Computed values

Y3GaO6 (Ia-3), non-spin-polarized by r²SCAN => theoretical density 5.27 g/cc, cohesion energy 6.53 eV/atom
chalcopyrite CuBSe2 (I-42d) by HSE06+D3 => volume per atom 16.3 Å^3/atom